compound	case	functional	remark	normalised mid-film polar displacement δ/δ_bulk along the bulk displacement direction [%]	abs. IP polar displacement, cations vs. anions, film center [Å]	polar cation shift u_⊥ w.r.t. anions (film center, toward the + face) [Å]
slab model of the orthorhombic Pca21 HfO2 (001) surface (free-standing, 3 cation layers)	polar axis: c, adsorbates: none	r2SCAN+rVV10	not checked against measurements; it may have no barrier to the lower form; only metastable	41	0.007	0.117
slab model of the orthorhombic Pca21 ZrO2 (101) surface (free-standing, 7 cation layers)	polar axis: c, adsorbates: none	r2SCAN+rVV10	not checked against measurements; it may have no barrier to the lower form; only metastable	83	0.274	0.076
slab model of the orthorhombic Pca21 Hf0.5Zr0.5O2 (011) surface (free-standing, 8 cation layers)	1 O²⁻ per 75 Å² in excess on the positive surface with an equal deficit on the negative surface, 1×2 cell, Hf and Zr occupying alternate planes, polar along c	r2SCAN+rVV10	not checked against measurements	112	0.233	0.223
a free-standing (0001) film of 4 cation layers cut from wurtzite (P63mc) ZnO	2×2 cell, with 1 × (O²⁻ added on the positive face and O²⁻ taken off on the negative face) per 36 Å² cell	r2SCAN+rVV10	not checked against measurements	101	0.000	0.633